Computed values

Formula, Symmetry, System, Functional, Remark, Result
plutonium disilicide, "P6/mmm, No. 191", -, HSE06, not the ground state; doubtful, minimum optical phonon frequency ω_min at the Γ point (imaginary modes negative) 101.2 cm-1
Mg2GaVO6, "R3, No. 146", -, PBEsol, -, minimum optical phonon frequency ω_min at the Γ point (imaginary modes negative) 148.5 cm-1; ε∞ (isotropic average) 5.127; polarization-averaged long-wavelength refractive index 2.264; ne − no -0.244
Au7Al, "Fm-3m, No. 225", -, PBEsol, -, minimum optical phonon frequency ω_min at the Γ point (imaginary modes negative) 14.35 cm-1
BaIn6Sn2, "P4/mmm, No. 123", -, HSE06, -, minimum optical phonon frequency ω_min at the Γ point (imaginary modes negative) 19.40 cm-1
Ce2Pd4CuGa3, P-4m2, -, PET-OMat-S (machine-learned potential), -, minimum optical phonon frequency ω_min at the Γ point (imaginary modes negative) 53.54 cm-1
tetragonal perovskite barium metatitanate, -, uniaxial strain ε = -1.2% along [110], PBEsol, doubtful, minimum optical phonon frequency ω_min at the Γ point (imaginary modes negative) -30.38 cm-1
HfTi2N3, "P2_1/m, No. 11", -, r2SCAN, -, minimum optical phonon frequency ω_min at the Γ point (imaginary modes negative) 120.6 cm-1
CdInAlSe4, I-4, -, SevenNet-0 (machine-learned potential), -, minimum optical phonon frequency ω_min at the Γ point (imaginary modes negative) 53.36 cm-1